HSE06+SOC run on orthorhombic Ag2BiO3 in No. 34 finished: intrinsic carrier concentration ni at T = 900 K = 2.8e+16 cm^-3
r2SCAN run on Cs2ZnH4 in Pnma finished: mean onsite force constant of the cesium atoms = 26 N/m, mean onsite force constant of the zinc atoms = 166 N/m, mean onsite force constant of the hydrogen atoms = 56 N/m
r2SCAN+U run on monoclinic Sc2Ti4O9 in No. 9 finished: constant-volume specific heat capacity at 298 K = 0.671 J g⁻¹ K⁻¹
r2SCAN run on hexagonal nickel nitride in No. 182 finished: heat of formation = 0.03 eV/atom